{"compound": "Mg3CdV4F16", "space_group": "Imm2", "system": "(010) surface", "method": "r2SCAN+U", "surface formation energy [J/m2]": 0.73}
{"compound": "Tl₉GaTi₃O₁₂(100) surface", "space_group": "Pm", "method": "r²SCAN", "surface formation energy [J/m2]": 0.19}
{"compound": "CuAlBPN4", "space_group": "I-4", "system": "(103) surface", "method": "r²SCAN", "remark": "may be polar", "surface formation energy [J/m2]": 2.04}
{"compound": "Mg₄Zn₂As₂Te₃(101̄1) surface", "space_group": "P6₃/mmc", "method": "r2SCAN+rVV10", "remark": "may be polar", "surface formation energy [J/m2]": 0.74}
{"compound": "KBaPdTaO6", "space_group": "Pnnm", "system": "(010) surface", "method": "r2SCAN+rVV10", "remark": "may be polar", "surface formation energy [J/m2]": 1.43}
{"compound": "KBaScWO₆(112) surface", "space_group": "P4₂/mmc", "method": "r²SCAN", "surface formation energy [J/m2]": 1.22}
{"compound": "ScNiSi(201) surface", "space_group": "Pnma", "system": "spin-unpolarized", "method": "r²SCAN", "surface formation energy [J/m2]": 1.83}
{"compound": "Cs₂Cu₃Au₃S₄(111) surface", "space_group": "Cm", "method": "r2SCAN+rVV10", "surface formation energy [J/m2]": 0.29}
{"compound": "ScTa₂WC₄(100) surface", "space_group": "P4/mmm", "method": "r²SCAN", "surface formation energy [J/m2]": 1.54}
{"compound": "Sc₃Hf₃Ru₈Bi₂(210) surface", "space_group": "Pm3̄m", "method": "GGA-PBEsol", "surface formation energy [J/m2]": 2.29}
{"compound": "Zr₁₅GeO₃₂(11̄0) surface", "space_group": "P1", "method": "r²SCAN", "surface formation energy [J/m2]": 1.29}
{"compound": "cadmium pyrovanadate(331) surface", "space_group": "Fd3̄m", "method": "r2SCAN+U", "remark": "perhaps lowered by a distortion", "surface formation energy [J/m2]": 0.90}